First-principles data

With rev-vdW-DF2//r2SCAN+rVV10, we obtain for the reaction Cr(CO)6 → Cr(CO)5* + CO (neutral ligand's displacement) on hydroxylated HfO₂ (monoclinic) (1̄11), 2.3 terminal + 2.3 bridging OH/nm^2 (periodic surface cell, 1.31 nm²) (remark: not checked against measurements; a more strongly bound state lies off this path) an adsorption energy before reaction (negative if bound) of -0.62 eV.
Calculations on a C atom (bonded to 3 H and Al) of intact adsorbed AlMe2Cl on (0001) surface of AlN with three fluorine atoms for every four outermost aluminum atoms (1.00 nm⁻² coverage) with r2SCAN+rVV10 (remark: the slab has an unscreened polarization field; at best metastable, as a reacted form is lower; a bond of the surface opens) yield a bond length C-H of 1.09 Å, a bond length C-Al of 1.91 Å and a height above the adsorbate-free surface's top heavy atom of 2.8 Å.
Calculations on an O atom (bonded to 2 In and 1 Ga; 2.60 Å from the defect) at an O vacancy with one H 3.0 Å away (charge +1; as H on metal; the missing O was bonded to 2 In and 2 Ga; the metals nearest to the vacant site are In at 2.2 Å, Ga at 2.4 Å, Ga at 2.4 Å, In at 2.8 Å and Ga at 3.4 Å) in amorphous oxide of In and Ga in the atomic ratio 1:1 with LAK on r2SCAN geometries (remark: such values missed their lab check; a learned potential made the glass) yield a quadrupole coupling C_Q of ¹⁷O of 5.27 MHz.
With r2SCAN+rVV10, we obtain for the removal of one surface atom as SiO(g) on O/4H-SiC(112̄0) at 14.9 O per nm², starting from the bare surface (1.07 nm^2 surface supercell) (remark: not checked against measurements; a lower structure may exist; a rebuilt layer, which a real surface needn't reach; an upper bound) a removal energy (at the easiest site found, with any ligands taken from the surface) of 7.01 eV.
With r2SCAN, we obtain for diffusion of interstitial Mn in orthorhombic TiSi in Pnma, No. 62 (a > c > b) a Bader charge of Mn (in the lowest state) of -0.74 e, a magnetic moment of Mn (in the lowest state) of 0 μB, a relaxation volume (in the lowest state) of 15.1 Å³, a shortest Mn-Ti distance (in the lowest state) of 2.26 Å and a shortest Mn-Si distance (in the lowest state) of 2.28 Å.
With HISS, we obtain for Au on Mg's site in MgO in Fm-3m (net spin 1 μB at charge 0 and 0 μB at charge -1) (remark: such values missed their lab check) an emission width at 0 K (electron capture at charge 0) of 0.76 eV and an emission width at 0 K (hole capture at charge -1) of 0.70 eV.
With HSE06 at r2SCAN's lattice, we obtain for substitutional S on the N site next to a N vacancy defect in hexagonal GaN (charge 0, Cs symmetry, local vibrational mode: the 2nd highest of 3, in a phonon gap) (remark: its lab check passed, but had no case like this; the structure may be metastable in r2SCAN) a harmonic wavenumber of 373 cm-1.
With RPBE on r2SCAN+rVV10 geometries, we obtain for lone strontium atom on a free-standing one-layer 1T-PtSe₂ membrane with two Se vacancies, one in each face and as near each other as possible (remark: the same calculation in r2SCAN+rVV10 missed its lab check) a binding energy (at its deepest site, against the free atom, positive if bound) of 3.81 eV, an energy relative to the free atom (at the transition state for passing through) of -2.14 eV, an energy relative to an adatom on the pristine sheet (at its deepest site) of -2.10 eV and an energy relative to an adatom on the pristine sheet (at the transition state for passing through) of -0.43 eV.
Calculations on an O vacancy close to the o-HfO₂(100)/a-SiO₂ heterointerface (site in the amorphous SiO₂ film, 0.6 Å off interface 1, bonds to 1 hafnium and 1 silicon) with HSE06 (remark: one site in one model; the carrier is trapped on other atoms nearby; not converged with the cell's size; this method missed its lab check; includes rebonding) yield a mass-weighted displacement ΔQ between the charge states (0/-2) of 10.5 amu^½ Å.
Calculations on rock-salt GaN co-doped with 12.5 at.% Li and 25 at.% Si (cation basis) (fully relaxed, single Ga₃₀Si₁₂Li₆N₄₈ SQS) with r2SCAN+rVV10 yield an effective coordination number of Ga of 5.4, a mean bond length of Ga of 2.067 Å, an effective coordination number of Li of 5.6, a mean bond length of Li of 2.168 Å, an effective coordination number of Si of 5.3 and a mean bond length of Si of 1.894 Å.
With r2SCAN+rVV10//rev-vdW-DF2, we obtain for MoOF₄* → MoF₄* + O* on Mo(110) precovered with 10.7 Si/nm² (cell cross-section 1.12 nm^2) (remark: the same calculation in rev-vdW-DF2 missed its lab check on clean surfaces' barriers; the path may rise further; only an estimate, as no saddle converged; further bonds break past the saddle) an activation barrier from the adsorbed reactant of 0.30 eV and an energy of the transition state relative to the gas-phase reactant of -0.91 eV.
Calculations on the recoil ejection of Zn from the surface of hydroxylated wurtzite ZnO(0001), with 5.6 bridging OH per nm² (kick along the outward normal to the Zn atom, which has 4 Zn-O bonds to the surface and lies 2.37 Å below the highest atom, 1.08 nm² cell at 0 K, one trajectory after a recoil of 12.24 eV, the departing fragment being the kicked atoms with any ligands that hung on them, less any that have broken away) with r2SCAN molecular dynamics yield a force pulling the departing fragment back (at 91.23 fs) of -1.20 eV/Å, a force pulling the departing fragment back (at 109.23 fs) of 1.11 eV/Å and a force pulling the departing fragment back (at 127.23 fs) of 1.38 eV/Å.